First-principles data

Within DFT-LDA, Mg substituting for Mn in MnPdCu4 (space group F-43m) (1 in 4) (remark: doubtful: it includes the strain energy of another functional's geometry) is found to have a substitution energy of -1.73 eV.

The (001) surface of Hf6CuZn5 (space group Immm) (6.9 Å film) was studied in rev-vdW-DF2 (remark: doubtful: it includes the strain energy of another functional's geometry), where its surface energy equals 1.96 J/m2.